Computed values

- MgTiAu4 (Cmmm): r2SCAN electronic density of states N(E_F) with SO coupling 0.34 per eV per atom
- SrCa3Rh (Pm): r2SCAN ρλ product along the least favorable axis 46.4 ×10⁻¹⁶ Ω m², spin polarization P of the electric current -16 %
- La2Rh4GaGe3 (P-4m2): r2SCAN modulus of rigidity (G) 39.8 GPa, E 109 GPa, Poisson's ratio ν 0.37, crystallographic density D_x 8.72 g/cm³, B 138 GPa, elastic anisotropy index Aᵁ 0.18
- C8H16Br4S4Sn (Cmcm): r²SCAN+rVV10 ΔH_f -0.22 eV atom⁻¹
- Hf2Ni3Al9 (C2/c): r2SCAN hafnium 5d density of states at the Fermi energy per eV per hafnium atom 0.94, nickel 3d density of states at the Fermi energy per eV per nickel atom 0.36, aluminum 3p density of states at the Fermi energy per eV per aluminum atom 0.16
- AmO2 (Fm-3m): r2SCAN modulus of rigidity (G) 70.1 GPa, E 187 GPa, Poisson's ratio ν 0.34, crystallographic density D_x 11.7 g/cm³, B 192 GPa, elastic anisotropy index Aᵁ 0.97 [experiment: density = 11.7 g/cm³, bulk modulus = 205 GPa]
- Sr3La (P63/mmc): r2SCAN theoretical band gap 0.00 eV
- Rb3Ce2ScTe6 (C2/m): HSE06 theoretical direct gap E_g^dir 2.55 eV
- VPO4·2H2O (P21/c): r²SCAN+U energy above the convex hull 5 meV per atom, crystallographic density D_x 2.67 g/cm³
- Na2AgMnBr6 (P1): r²SCAN+U+rVV10 theoretical band gap 0.00 eV
- rhombohedral Sb2Te3: r²SCAN+rVV10 electron DOS mass m_de 0.53 m₀, CB effective density of states at 300 K 9.7e+18 per cm³, E_CB2 − E_CB1 0.06 eV, hole mass 0.12 m₀, hole DOS effective mass 0.11 m₀, effective valence band density of states (300 K) 8.8e+17 per cm³ [experiment: hole mass = 0.34 m_e (300 K)]
- RaFeAtO6 (P312): r²SCAN+U hole effective mass in the ab plane 7.9 m₀, c-axis hole effective mass 10 m₀